crystal  case  theory  remark  solute segregation energy, referenced to a substitutional site in bulk Rh (negative values favour segregation) [eV]
Ge segregated at the Σ9 (114)[1-10] symmetric tilt grain boundary in fcc Rh  solute on the Rh site 1.7 Å away from the interface plane, boundary area of 1.23 nm² per solute atom  r2SCAN  this method missed its lab check  -0.25